crystal, space group, functional, remark, result
LaInO3, P21/m, r2SCAN meta-GGA, -, maximum phonon frequency 654 cm-1; highest zone-centre LO frequency 654 cm-1; phonon band centre 287 cm-1; Debye temp. (from avg. phonon frequency) 550 K; maximum phonon gap 0 cm-1; zero-point energy correction 53.3 meV per atom
La3ZnO, Imma, r2SCAN+rVV10, -, maximum phonon frequency 357 cm-1; phonon band centre 139 cm-1; Debye temp. (from avg. phonon frequency) 267 K; maximum phonon gap 117 cm-1; zero-point energy correction 25.9 meV per atom; isochoric specific heat capacity (298 K) 0.237 kJ/(kg K)
Mg6ZnVO8, P4/mmm, r2SCAN+U, -, maximum phonon frequency 695 cm-1; highest zone-centre LO frequency 687 cm-1; phonon band centre 375 cm-1; Debye temp. (from avg. phonon frequency) 718 K; maximum phonon gap 0 cm-1; zero-point energy correction 69.7 meV per atom
CuCr2Te4, Fd-3m, r2SCAN+rVV10, -, maximum phonon frequency 247 cm-1; phonon band centre 145 cm-1; Debye temp. (from avg. phonon frequency) 278 K; maximum phonon gap 27 cm-1; zero-point energy correction 26.9 meV per atom; isochoric specific heat capacity (298 K) 0.246 kJ/(kg K)
6H-RbMgCl3, P63/mmc, r2SCAN+rVV10, -, maximum phonon frequency 365 cm-1; phonon band centre 153 cm-1; Debye temp. (from avg. phonon frequency) 294 K; maximum phonon gap 0 cm-1; zero-point energy correction 28.5 meV per atom; isochoric specific heat capacity (298 K) 0.544 kJ/(kg K)
Cs4Pa3O10, I4/mmm, r2SCAN meta-GGA, "may be too low, without LO-TO splitting", maximum phonon frequency 720 cm-1
SiAsSe3, R-3, r2SCAN+rVV10, -, maximum phonon frequency 546 cm-1; phonon band centre 182 cm-1; Debye temp. (from avg. phonon frequency) 349 K; maximum phonon gap 124 cm-1; zero-point energy correction 33.9 meV per atom; isochoric specific heat capacity (298 K) 0.336 kJ/(kg K)
SrV2O6, Pnma, r2SCAN meta-GGA, -, maximum phonon frequency 1058 cm-1; phonon band centre 392 cm-1; Debye temp. (from avg. phonon frequency) 753 K; maximum phonon gap 58 cm-1; zero-point energy correction 73.0 meV per atom; isochoric specific heat capacity (298 K) 0.578 kJ/(kg K)
BiGaSeO6, P-31c, r2SCAN meta-GGA, -, maximum phonon frequency 716 cm-1; phonon band centre 376 cm-1; Debye temp. (from avg. phonon frequency) 721 K; maximum phonon gap 28 cm-1; zero-point energy correction 69.9 meV per atom; isochoric specific heat capacity (298 K) 0.367 kJ/(kg K)
NaBe4SbO7, P63mc, r2SCAN meta-GGA, -, maximum phonon frequency 1005 cm-1; highest zone-centre LO frequency 1005 cm-1; phonon band centre 519 cm-1; Debye temp. (from avg. phonon frequency) 995 K; maximum phonon gap 47 cm-1; zero-point energy correction 96.5 meV per atom
BaZrN2, P4/nmm, r2SCAN meta-GGA, -, maximum phonon frequency 746 cm-1; highest zone-centre LO frequency 746 cm-1; phonon band centre 289 cm-1; Debye temp. (from avg. phonon frequency) 555 K; maximum phonon gap 0 cm-1; zero-point energy correction 53.8 meV per atom
La3FeAlS7, P63, r2SCAN meta-GGA, -, maximum phonon frequency 492 cm-1; highest zone-centre LO frequency 490 cm-1; phonon band centre 197 cm-1; Debye temp. (from avg. phonon frequency) 378 K; maximum phonon gap 66 cm-1; zero-point energy correction 36.7 meV per atom
CuMgP4O12, C2/c, r2SCAN meta-GGA, -, maximum phonon frequency 1373 cm-1; highest zone-centre LO frequency 1368 cm-1; phonon band centre 528 cm-1; Debye temp. (from avg. phonon frequency) 1012 K; maximum phonon gap 113 cm-1; zero-point energy correction 98.1 meV per atom
BaSrSn, Pnma, r2SCAN meta-GGA, -, maximum phonon frequency 130 cm-1; highest zone-centre LO frequency 130 cm-1; phonon band centre 80 cm-1; Debye temp. (from avg. phonon frequency) 153 K; maximum phonon gap 0 cm-1; zero-point energy correction 14.8 meV per atom
Li10Zn4O9, P42/nmc, r2SCAN meta-GGA, -, maximum phonon frequency 738 cm-1; highest zone-centre LO frequency 737 cm-1; phonon band centre 393 cm-1; Debye temp. (from avg. phonon frequency) 754 K; maximum phonon gap 0 cm-1; zero-point energy correction 73.1 meV per atom
Ni3SnS4, C2, r2SCAN meta-GGA, "has imaginary modes; may be too low, without LO-TO splitting", maximum phonon frequency 337 cm-1